Simulation summary

- CuSbAs$_2$ (I-42d, #122): r2SCAN+rVV10 free-carrier plasma frequency 1.38 eV, RMS Fermi velocity 4.45 ×10⁵ m/s, resistivity–mean free path product (ρλ) 119 ×10⁻¹⁶ Ω m², minimum plasma frequency 1.35 eV, maximum plasma frequency 1.45 eV, resistivity–mean free path product along the best axis 107 ×10⁻¹⁶ Ω m²